First-principles data

Calculations on monoclinic Pm2 Se6 Tl3 Y1 (C2/m) with r²SCAN+rVV10 yield an average volume per atom of 29.5 Å3/atom.